Compound	Space group	System	Method	Energy change upon H2O adsorption on a metal or metalloid ion [eV]	Energy change upon NH3 adsorption on a metal or metalloid ion [eV]	Adsorption energy difference (H2O minus NH3) at a metal or metalloid cation site [eV]
M-type LuTaO4	C2/c	(010) surface	r²SCAN	-0.98	-1.03	0.05